DD-PBE0 predicts that an O vacancy with two H inside, in amorphous InGaZnO (cation ratio In:Ga:Zn = 3:1:1) (site-averaged value) (remark: a learned potential made the glass; not checked against measurements) has an Ea,min of a single metal-to-metal H hop, q = 0 of 0.62 eV and a min. single-hop barrier (2 metal-bound H → 1 metal-bound H + OH, charge 0) of 1.35 eV.
HSE06 (relaxed in HSE06) gives an interstitial H2 molecule in amorphous InGaZnO4 of low density (5.53 g/cm³) (mean over sites beside voids) (remark: a learned potential made the glass; not checked against measurements) a minimum Ea for one intersite jump of H2 (q = 0) of 0.60 eV and a lowest one-step dissociation barrier of H2 to M–H and O–H (charge 0) of 0.71 eV.
hybrid DFT (HSE06) gives hydrogen interstitial (H_i) in amorphous In-Ga oxide with In:Ga = 1:2 (averaged over 3 sites with the hydroxyl O coordinated by 1 In and 2 Ga) (remark: a learned potential made the glass; not checked against measurements) a lowest single-hop oxygen-to-oxygen proton migration barrier, charge +1 of 0.54 eV.
HISS gives an O vacancy holding two H in amorphous Ga-Zn oxide (Ga:Zn = 1:2) (mean over sites) (remark: a learned potential made the glass; not checked against measurements) an Ea,min of a single metal-to-metal H hop, q = 0 of 0.71 eV, a min. single-hop barrier (2 metal-bound H → 1 metal-bound H + OH, charge 0) of 1.75 eV and a minimum single-hop activation energy for 2 M–H → H2 (q = 0) of 1.76 eV.
HSE06 (relaxed in HSE06) predicts that hydrogen interstitial (H_i) in amorphous Ga-Zn oxide with Ga:Zn = 2:1 (site-averaged value) (remark: a learned potential made the glass; not checked against measurements) has a lowest single-hop oxygen-to-oxygen proton migration barrier, charge +1 of 0.74 eV and a smallest single-jump barrier for metal-bonded H to form a hydroxyl group, charge state -1 of 1.60 eV.
HISS predicts that hydrogen interstitial (H_i) in a-In-Ga-Zn-O with In:Ga:Zn = 4:1:1 (site-averaged value) (remark: a learned potential made the glass; not checked against measurements; in r2SCAN it would probably ionise first at some sites) has an Ea,min of a single metal-to-metal H hop, q = -1 of 0.98 eV.
HSE06 (relaxed in HSE06) gives H interstitial in amorphous In2O3 (site-averaged value) (remark: a learned potential made the glass; not checked against measurements) a lowest single-hop oxygen-to-oxygen proton migration barrier, charge +1 of 0.59 eV.
HISS gives hydrogen interstitial (H_i) in a-In-Ga-Zn-O with In:Ga:Zn = 5:1:3 (site-averaged value) (remark: a learned potential made the glass; not checked against measurements; in r2SCAN it would probably ionise first at some sites; a larger cell would probably lower r2SCAN's barrier at some sites) an Ea,min of a single metal-to-metal H hop, q = -1 of 0.83 eV.